Calculated properties

| Crystal | Space group | Case | Theory | Remark | Result | experiment |
|---|---|---|---|---|---|---|
| MoS₆TiV₂ | R3, rhombohedral | - | PBEsol+SOC | - | density of states within about 0.2 eV of the Fermi level 0.707 states/eV per atom | - |
| Al₄InP₅ | R3m, rhombohedral | - | PET-OMat-S (machine-learned potential) | - | elastic constant C44 38.52 GPa; Poisson's ratio (Hill average) 0.263; Vickers hardness (empirical estimate) 6.558 GPa; longitudinal speed of sound in a polycrystal 6.867 km/s; transverse speed of sound in a polycrystal 3.894 km/s; elastic Debye temperature 460.8 K | - |
| Fr₂H₄Zn | I4/mmm, tetragonal | - | HSE06 | - | theoretical smallest direct gap 2.408 eV; hole mass (harmonic mean over directions) 1.091 m_e | - |
| In3GaAl2Sb6 | Cm | - | AM05 | doubtful: it includes the strain energy of another functional's geometry | formation energy -0.09 eV/atom | - |
| CdHgSe₄Zn₂ | P3m1, trigonal | +6.75% shear strain between [11-20] and [1-100] | Stillinger-Weber (force field) | - | energy relative to the unstrained cell 10.64 meV/atom; shear stress 1.953 GPa | - |
| CuRh₂RuTa₈ | I4/mmm, tetragonal | - | HSE06 | - | theoretical band gap 0.00 eV | - |
| GeSe | I4/mmm, tetragonal | at 2 GPa | HSEsol | - | theoretical band gap 0.00 eV | GeSe (orthorhombic distorted rocksalt, Pnma) at ambient pressure: band gap 1.1 eV |
| Ba₂Bi₂O₂S₃ | C2/m, monoclinic | -2.25% biaxial strain in the (100) plane, other dimensions held | r²SCAN | without LO-TO splitting | highest zone-center phonon frequency 575 cm-1 | - |
| AgNiScSn | F-43m, cubic | - | PBEsol | without LO-TO splitting | highest zone-center phonon frequency 216 cm-1 | - |
| Al4Ge | I4/m | - | r²SCAN | - | formation energy 0.12 eV/atom | - |
| MoO₁₂W₃ | P1, triclinic | - | PBEsol | - | theoretical band gap 1.44 eV | - |
| PbGe2Si2 | Imm2 | on the lattice of SnGe2Si2 | r²SCAN | without LO-TO splitting | highest zone-center phonon frequency 456 cm-1 | - |
| CdZn2S3 | Imm2 | - | LDA | - | formation energy -0.83 eV/atom | - |
| Ag₂CaCl₆Sn | R3, rhombohedral | - | revTPSS | doubtful: it includes the strain energy of another functional's geometry | formation energy -1.16 eV/atom | - |
| Mg3CdZr4Zn4 | I4mm | - | SOGGA11 | - | formation energy -0.14 eV/atom | - |
| In₃NaSb₂Te₂ | P-4m2, tetragonal | - | PBEsol | - | shear modulus (Hill average) 7.42 GPa; Young's modulus (Hill average) 20.58 GPa; elastic constant C11 55.65 GPa; elastic constant C12 13.91 GPa; elastic constant C13 23.18 GPa; elastic constant C33 42.39 GPa | - |